Simulation summary

According to PBEsol+DMFT, NiCo4Ru5 in P4/m, no. 83 has a calculated electronic band gap of 0.00 eV. According to r2SCAN, the (100) facet of Al3Ta2 in Fdd2, no. 43 (4.6 Å thick film) has a work function Φ of 4.56 eV. According to MACE-MPA-0 (machine-learned potential), ZnScMg2 in I4/mmm, no. 139 has an elastic stiffness c44 of 46.35 GPa, a Poisson's ratio from the Hill-averaged bulk and shear moduli of 0.249, a vL (polycrystal) of 5.189 km s⁻¹, a vt (polycrystal) of 2.998 km s⁻¹ and a θD from the mean sound velocity of 361.7 K. According to PET-OMAD-S (machine-learned potential), cadmium on the aluminum site (site 1 of 6) in Al6Cu3Ru in P3m1, no. 156 (1/18 substitution) has a substitution energy of 0.72 eV. At the r2SCAN+SOC level, the (0001) facet of Cu2IrMg4 in R-3m, no. 166 (14.1 Å thick film) shows a work function Φ of 3.38 eV. At the AM05 level, the (11-20) facet of PtCoFe in P-6m2, no. 187 (6.1 Å thick film) shows a magnetization M of 1.72 μB per atom. At the HSE12s level, the (11-20) facet of Nb2CSb in R-3m, no. 166 (9.8 Å thick film) shows a calculated electronic band gap of 0.00 eV. At the r2SCAN+SOC level, the (110) facet of AlZnLa in C2/m, no. 12 (7.9 Å thick film) shows a work function Φ of 3.16 eV. According to TASK, a two-dimensional crystal of Bi2STeI2 in Pm, no. 6 (thickness 1 layer) has a calculated electronic band gap of 2.34 eV. According to HSE06, the (001) facet of AgAs2 in P21/c, no. 14 (15.4 Å thick film) has an IP of 5.07 eV. At the rVV10 level, a sheet of GeAs2Te4 in R-3m (1 layer) shows a harmonic mean of the directional hole effective masses of 0.228 m_e. According to r2SCAN, CoUSrBaO6 in F-43m, no. 216 has a ΔEf of -2.88 eV per atom.